Computed values

Q: What does DFT (PBEsol) give for Ba3HfTi2O9 (P4/mmm) (P = 6 GPa)?
A: The m_e* is 0.61 m₀.

Q: What does rSCAN give for Ba3HfSn2O9 (P4/mmm) (+1% uniaxial strain along [110])?
A: The m_e* is 0.28 m₀.